Computed values

Ba5LaTh25P32 (P2/m); r2SCAN; calculated density 7.40 g cm⁻³; decomposition energy ΔEd (compound minus competing phases) 39 meV atom⁻¹; cohesive energy per atom 5.95 eV per atom; N(EF) 0.40 per eV per atom